DFT results

With HSE06 hybrid DFT, we obtain for ordered In2.5Ga0.5Te4 (space group I-4, tetragonal) (at 2 GPa) a N(E) within ~0.4 eV of E_F of 0.214 states/eV per atom.